First-principles data

PBEsol run on ScPt5Sb (space group P4/mmm) finished: lowest optical phonon at the zone centre (negative if imaginary) = 85.40 cm⁻¹
r2SCAN run on NaHSe (space group P21/m) finished: elastic Debye temperature = 219.4 K